First-principles data

compound & space group & case & functional & energy difference ΔE with respect to the C2 arrangement having 48% dissimilar-atom pairs [meV atom⁻¹] \\
\hline
In7P5As2 & C2 & ordered C2 structure with 43% unlike-atom pairs & GFN1-xTB (tight binding) & 1.625 \\